DFT results

When Ni(CO)<sub>4</sub> on α-cristobalite SiO<sub>2</sub>(101) with 4.9 single silanols per nm² (intact molecule, surface coverage 0.61 nm^-2) is calculated with HSE06-D3//r²SCAN+rVV10 (remark: the same calculation in r2SCAN+rVV10 missed its lab check), the binding energy to the surface (negative if bound) is -0.52 eV.